DFT results

We ran PET-OMAD-S (machine-learned potential) on AgMgBi (F-43m, no. 216) (at a pressure of 3 GPa) and found that its mean atomic volume is 23 Å3/atom.
When TiN (P-6m2, no. 187) is calculated with HSE06, the lowest optical phonon frequency at Γ (imaginary shown as negative) is 474.3 cm^-1.
We ran optB88-vdW on YScAl2N4 (C2/m, no. 12) (under biaxial strain of +2.4% in the (010) plane) and found that its calculated min. direct gap is 1.429 eV.
When Cd2CuInS4 (I-42m, no. 121) is calculated with PET-MAD-S 1.6 (machine-learned potential) (remark: without LO-TO splitting), the highest optical phonon frequency at Γ is 307 cm^-1.
We ran r²SCAN on Ca2HgO2Cl2 (C2/m) and found that its average of the 3 shortest interatomic distances from the Ca site is 2.320 angstrom.
When Mo2AlRh (I4/mmm, no. 139) is calculated with HSE06, the heat of formation is -0.4 eV atom⁻¹.
When SnGeO2 (P4/nmm) (-1% uniaxial strain along [100]) is calculated with rev-vdW-DF2 (remark: without LO-TO splitting), the highest optical phonon frequency at Γ is 519 cm^-1.
We ran PET-OMat-S (machine-learned potential) on Ba2PbSnSe3S (Pm, no. 6) (+1% axial strain in the [001] direction) and found that its lowest optical phonon frequency at Γ (imaginary shown as negative) is 26.21 cm^-1.